1. bare Co(0001) surface relative to amorphous SiO2 with 4.1 OH nm⁻², initial uptake of (2,4-dimethylpentadienyl)(ethylcyclopentadienyl)ruthenium with no inhibitor, P_prec = 10 Pa: transition-state theory on rev-vdW-DF2//r2SCAN+rVV10 (no better than guessing on published processes) (remark: this method missed its lab check on sticking probabilities; first steps on ideal surfaces, not a film's selectivity; one patch of a glass that a learned potential made; the slab has a lower form; this approach missed its lab check on selectivity; uptake on SiO2 is rough) log10 of the uptake rate on Co(0001) over that on SiO2 (250 °C) 7.2, log10 of the uptake rate on Co(0001) over that on SiO2 (350 °C) 5.1